When CuSmSrS₃ (#62) is calculated with DFT (r2SCAN), the ΔH_f is -1.9 eV per atom. When TiW2B4 (Immm) (rich: B) is calculated with DFT (r2SCAN), the surface formation energy of the most favourable termination of the easiest face at the B-rich extreme is 2.54 J/m^2 and the work function of the most stable termination of the lowest-energy surface in the B-rich limit is 4.61 eV. When Nd₃AsTe₃ (#214) is calculated with r2SCAN+rVV10, the cell volume per atom is 34 Å³ per atom. When OsAsP (#31) is calculated with the study of doping limits (r2SCAN, against HSE06's band edges), the E_pin(p-type) − E_VBM is -0.35 eV and the n-type doping limit (E_CBM − E_F) is -0.27 eV.